Co4AsP3Se4 [#8]; r²SCAN; mean distance from the Se site to its 4 nearest neighbours: 2.372 Å
Cu2CdSnSe4 [#5]; rev-vdW-DF2; mean distance from the Se site to its 4 nearest neighbours: 2.710 Å
PtSe2O8 [C2/m]; r²SCAN+rVV10; mean distance from the Se site to its 4 nearest neighbours: 1.684 Å